crystal & system & theory & remark & highest temperature of the ALD window (scanned from 50 to 400 °C) [°C] \\
\hline
thermal Ru ALD on a Ru(0001) substrate (precursor: Ru(C2H5)Cp(CO)2, first co-reactant: O$_{3}$, second co-reactant: H$_{2}$) & doses: 10 Pa for 2 s then 100 Pa for 10 s then 100 Pa for 10 s, with 5 s purges & a mean-field microkinetic model on r2SCAN+rVV10//rev-vdW-DF2 (worse than guessing on published processes) & this model missed its lab check; the model has no sink for the precursor's carbon, so any that stays limits growth; no sign that the precursor is stable & 400 \\
Rh(111) surface under thermal ALD of Rh with [RhCl(PF3)2]2, O3 and H2 supplied in turn & doses: 10 Pa for 2 s then 100 Pa for 10 s then 100 Pa for 10 s, with 5 s purges & a mean-field microkinetic model on rev-vdW-DF2 (worse than guessing on published processes) & this model missed its lab check; the film may be impure; by-products leave only because the model's crowding weakens their binding & 400 \\